First-principles data

lutetium gold oxide LuAuO2 (space group No. 166) by DD-r2SCANH with spin-orbit coupling -> computed E_g 3.75 eV